First-principles data

When a complex of an interstitial F atom and an interstitial F atom in 4H-SiC (lowest-energy configuration for each charge state) is calculated with HSE06 (remark: not checked against measurements), the V_rel (q = 0) is 16.8 Å³, the strain derivative of the formation energy in charge state 0 under tensile biaxial strain in the (001) plane is -528 meV/%, the rate of change of the formation energy with uniaxial-stress tensile strain along [100], q = 0, lowest value over orientations is -277 meV/% and the strain derivative of the defect formation energy for uniaxial stress along [100] (tensile strain positive), charge state 0, maximum over defect orientations is -84 meV/%.
We ran DD-r2SCAN on a complex of a substitutional Al impurity at the Hf site and a substitutional F impurity at the O site in ferroelectric orthorhombic HfO2 (lowest-energy configuration for each charge state) (remark: not checked against measurements) and found that its V_rel (q = 0) is -2.1 Å³, its strain derivative of the formation energy in charge state 0 under tensile biaxial strain in the (001) plane is 49 meV/% and its strain derivative of the defect formation energy under uniaxial tension along [100], charge state 0 is -22 meV/%.